Simulation summary

At the r2SCAN level, Na3Li2Fe3Zr4O15 (#189) shows a net magnetization of 0.00 Bohr magnetons per atom. According to optB86b-vdW, BiGaO3 (#6) has a crystal density of 8.24 g/cc. According to r2SCAN, Sr3Cu2ZnSc3F18 (#2) (spin polarization neglected) has a crystal density of 4.35 g/cc, a crystal binding energy relative to isolated atoms of 5.19 eV per atom and a DOS(EF) of 0.021 per eV per atom. According to r2SCAN+U, Li2Mn3Rh2O10 (#80) (element: Li) has an average binding energy per Li atom of 4.61 eV, an average voltage for complete lithium deintercalation of 4.61 V, a relative volume increase over the lattice with all lithium extracted of 0.2 %, an energy above the convex hull of competing phases for the host emptied of all lithium of 157 meV/atom and a maximum strain on full Li extraction of 0.5 %. At the r2SCAN level, discandium trisulfide (Sc2S3) (#167) shows a net magnetization of 0.00 Bohr magnetons per atom. At the r2SCAN level, RbKBa5MgFe4W2O19 (P3m1) shows a shear modulus of elasticity of 42 GPa and a tensile modulus of 110 GPa. According to r2SCAN, Cr2CN (P63/mmc) has a crystal density of 6.10 g/cc, a crystal binding energy relative to isolated atoms of 5.11 eV per atom and a DOS(EF) of 0.593 per eV per atom. At the r2SCAN level, NbCoB (Pnma) shows a shear modulus of elasticity of 160 GPa and a tensile modulus of 401 GPa. According to r2SCAN+rVV10, SnS3 (#1) has a crystal density of 3.69 g/cc, a ΔE vs. competing phases of 14 meV/atom and a crystal binding energy relative to isolated atoms of 3.55 eV per atom. According to PET-MAD, harmonic, on a structure that the potential relaxed and DFT didn't, La2SnO4 (#15) has a MLIP-predicted lowest ω_opt(Γ) (< 0 if imaginary) of 55 cm⁻¹, an ω_max(Γ) (MLIP, no LO-TO splitting) of 592 cm⁻¹, a lowest vibrational wavenumber among modes that double the unit cell (machine-learned force field, negative when imaginary) of 25 cm⁻¹, a largest imaginary phonon frequency from a machine-learning potential (given as negative, 0 if none) of 0 cm⁻¹, a maximum phonon frequency (machine-learning potential) of 599 cm⁻¹ and a ⟨ωph⟩ (ML potential) of 253 cm⁻¹. According to r2SCAN+U+rVV10, a (101)-oriented surface of Cs4MnCl6 (#128) (remark: perhaps lowered by a distortion) has a surface energy σ of 0.23 J/m^2. According to r2SCAN+rVV10, PdOsS3 (#2) has a crystal density of 8.11 g/cc, a ΔE vs. competing phases of 93 meV/atom, a crystal binding energy relative to isolated atoms of 4.87 eV per atom and a DOS(EF) of 0.19 per eV per atom. According to r2SCAN, Ca4P2Se (Cmcm) has a mean atomic volume of 27.3 A^3/atom. According to r2SCAN, Zn2MoSiN4 (Pca21) has a net magnetization of 0.00 Bohr magnetons per atom. According to r2SCAN, Mg2Cr5C3 (#6) (remark: the magnetic order is undecided) has a largest atomic magnetic moment of 2.26 μB, a saturation magnetisation μ_0M_s of 0.59 T and an abs(P(EF)) of 47 %. When BiSb (R-3m) is measured, the density is 8.392 g/cm³ (284.15 K, specific gravity of Bi-Sb alloy). At the r2SCAN+D4 level, bismuth antimonide (BiSb) (#62) shows a crystal density of 8.08 g/cc, a ΔE vs. competing phases of 47 meV/atom and a DOS(EF) of 0.08 per eV per atom. According to r2SCAN, BaNi3Se4 (#121) has a mean atomic volume of 22.4 A^3/atom. At the r2SCAN level, TiGe2N4 (#74) shows a relative mass taken up as O2 in the first step of 12.8 %. According to PET-MAD, by classical dynamics at 300 K, LiSi3N4 (Cmc21) (temperature: 1600) has a coefficient of linear thermal expansion (CLTE) at room temperature from MD simulations using a universal machine-learning potential of 8.7 ×10⁻⁶ K⁻¹. At the r2SCAN level, the (20-25) surface of Sr2NiPd3 (R-3m) (no spin) shows a surface energy σ of 0.99 J/m^2. According to r2SCAN+U, RbLiFe2O4 (#14) has a mean atomic volume of 15.2 A^3/atom. According to r2SCAN+U, Sr2LaCoO5 (#129) has a mean atomic volume of 13.9 A^3/atom. At the r2SCAN level, half-Heusler MnIrSb (#216) shows a crystal density of 10.71 g/cc, a crystal binding energy relative to isolated atoms of 4.67 eV per atom and a DOS(EF) of 0.521 per eV per atom. At the r2SCAN level, ZnScO (#143) shows a crystal density of 5.02 g/cc, a ΔE vs. competing phases of 83 meV/atom, a crystal binding energy relative to isolated atoms of 5.00 eV per atom and a DOS(EF) of 0.29 per eV per atom.